{"compound": "FeNiPdPt", "space_group": "No. 47", "system": "at 16 GPa", "method": "DFT (r2SCAN)", "mean density of states in a window of roughly ±0.2 eV centred on E_F [states/eV per atom]": 0.609, "avg. Fermi velocity v_F [10⁵ m/s]": 3.940, "near-E_F spin polarization [%]": -55.99, "max. atomic spin moment m_s [μ_B]": 3.379}
{"compound": "TaTi2Al6", "space_group": "C222", "system": "at 20 GPa", "method": "DFT (r2SCAN)", "remark": "doubtful: the average over energy may be far from the value at the Fermi level itself, and can even change the other way", "mean density of states in a window of roughly ±0.2 eV centred on E_F [states/eV per atom]": 0.955}
{"compound": "GeNi3PtSi3", "space_group": "No. 6", "method": "DFT (LDA)", "mean density of states in a window of roughly ±0.2 eV centred on E_F [states/eV per atom]": 0.296}
{"compound": "AgAuBa2P2", "space_group": "No. 187", "method": "DFT (r2SCAN)", "remark": "doubtful", "mean density of states in a window of roughly ±0.2 eV centred on E_F [states/eV per atom]": 0.039}
{"compound": "theta-CuGa2", "method": "DFT (LDA)", "mean density of states in a window of roughly ±0.2 eV centred on E_F [states/eV per atom]": 0.316, "avg. Fermi velocity v_F [10⁵ m/s]": 11.16}
{"compound": "Li6NaSc", "space_group": "No. 166", "method": "DFT-PBEsol", "mean density of states in a window of roughly ±0.2 eV centred on E_F [states/eV per atom]": 0.825}
{"compound": "LaMgSi", "space_group": "No. 109", "method": "LAK", "mean density of states in a window of roughly ±0.2 eV centred on E_F [states/eV per atom]": 0.690}
{"compound": "Cu3Ge", "space_group": "P-6m2", "system": "+1.5% biaxial strain in the (0001) plane, other dimensions held", "method": "DFT-PBEsol", "mean density of states in a window of roughly ±0.2 eV centred on E_F [states/eV per atom]": 0.291, "avg. Fermi velocity v_F [10⁵ m/s]": 9.779, "mean in-plane normal stress in the tension-positive convention [GPa]": 3.954}
{"compound": "Bi2HgSi", "space_group": "No. 156", "system": "on the lattice of CdSiBi2", "method": "r2SCAN+rVV10", "mean density of states in a window of roughly ±0.2 eV centred on E_F [states/eV per atom]": 0.476, "avg. Fermi velocity v_F [10⁵ m/s]": 4.792}
{"compound": "NiSiTa", "space_group": "No. 216", "method": "revPBE", "mean density of states in a window of roughly ±0.2 eV centred on E_F [states/eV per atom]": 0.712, "avg. Fermi velocity v_F [10⁵ m/s]": 3.888}
{"compound": "Ni", "space_group": "Fm-3m", "method": "PBE+rVV10L", "mean density of states in a window of roughly ±0.2 eV centred on E_F [states/eV per atom]": 1.672, "avg. Fermi velocity v_F [10⁵ m/s]": 2.792, "near-E_F spin polarization [%]": -79.23, "G_H [GPa]": 97.38, "Young's modulus (Voigt–Reuss–Hill average) [GPa]": 252.3, "stiffness matrix element C11 [GPa]": 285.5, "measured": "shear modulus = 76 GPa (typical value), Young's modulus = 215 GPa (fcc), C11 = 246.5 GPa (fcc)"}
{"compound": "Cu2Se2Tl", "space_group": "No. 139", "system": "-1.2% biaxial strain in the (100) plane", "method": "DFT-PBE", "mean density of states in a window of roughly ±0.2 eV centred on E_F [states/eV per atom]": 0.497, "strain energy [meV atom⁻¹]": 1.344, "mean in-plane normal stress in the tension-positive convention [GPa]": -0.845}
{"compound": "CoRu3", "space_group": "No. 44", "method": "DFT-PBEsol", "mean density of states in a window of roughly ±0.2 eV centred on E_F [states/eV per atom]": 1.032, "avg. Fermi velocity v_F [10⁵ m/s]": 3.971, "near-E_F spin polarization [%]": 4.74, "max. atomic spin moment m_s [μ_B]": 0.701}
{"compound": "CNa6Se", "space_group": "No. 187", "method": "DFT-PBEsol", "mean density of states in a window of roughly ±0.2 eV centred on E_F [states/eV per atom]": 0.219}
{"compound": "1T-IrTe2", "method": "WC", "mean density of states in a window of roughly ±0.2 eV centred on E_F [states/eV per atom]": 0.596}
{"compound": "alpha-OSn", "space_group": "No. 129", "method": "r2SCAN+rVV10", "mean density of states in a window of roughly ±0.2 eV centred on E_F [states/eV per atom]": 0.037, "G_H [GPa]": 30.42, "Young's modulus (Voigt–Reuss–Hill average) [GPa]": 74.73, "stiffness matrix element C11 [GPa]": 109.1, "stiffness matrix element C12 [GPa]": 94.43, "stiffness matrix element C13 [GPa]": 14.70}
{"compound": "HfN2W", "space_group": "No. 187", "system": "+3% uniaxial strain along [1-100]", "method": "DFT (r2SCAN)", "mean density of states in a window of roughly ±0.2 eV centred on E_F [states/eV per atom]": 0.316, "strain energy [meV atom⁻¹]": 6.288, "uniaxial stress (tension positive) [GPa]": 5.718}
{"compound": "AuCuHf4", "space_group": "No. 12", "system": "-1% biaxial strain in the (001) plane", "method": "DFT-PBEsol", "mean density of states in a window of roughly ±0.2 eV centred on E_F [states/eV per atom]": 0.495, "strain energy [meV atom⁻¹]": 2.663, "mean in-plane normal stress in the tension-positive convention [GPa]": -2.207}
{"compound": "C2Ca3Sn2Zr3", "space_group": "No. 115", "system": "+0.5% biaxial strain in the (100) plane", "method": "SCAN", "mean density of states in a window of roughly ±0.2 eV centred on E_F [states/eV per atom]": 0.492}
{"compound": "AuBr", "space_group": "No. 225", "method": "DFT-PBEsol", "mean density of states in a window of roughly ±0.2 eV centred on E_F [states/eV per atom]": 0.473, "avg. Fermi velocity v_F [10⁵ m/s]": 4.865, "stiffness matrix element C11 [GPa]": 62.34, "stiffness matrix element C12 [GPa]": 69.65, "stiffness matrix element C44 [GPa]": 2.76}
{"compound": "C5Ta4Zr", "space_group": "No. 166", "system": "at 5 GPa", "method": "DFT-PBEsol", "mean density of states in a window of roughly ±0.2 eV centred on E_F [states/eV per atom]": 0.274}
{"compound": "alpha-P2W", "system": "+2.4% uniaxial strain along [001], other dimensions held", "method": "DFT (r2SCAN)", "mean density of states in a window of roughly ±0.2 eV centred on E_F [states/eV per atom]": 0.251, "strain energy [meV atom⁻¹]": 10.02, "uniaxial stress (tension positive) [GPa]": 8.981}
{"compound": "Pt6Si2Ti", "space_group": "No. 174", "system": "-3% biaxial strain in the (0001) plane, other dimensions held", "method": "DFT-PBEsol", "mean density of states in a window of roughly ±0.2 eV centred on E_F [states/eV per atom]": 0.214, "strain energy [meV atom⁻¹]": 47.72, "mean in-plane normal stress in the tension-positive convention [GPa]": -18.59}
{"compound": "TaPtSe4", "space_group": "P2/m", "system": "at 1 GPa", "method": "DFT (LDA)", "mean density of states in a window of roughly ±0.2 eV centred on E_F [states/eV per atom]": 0.572}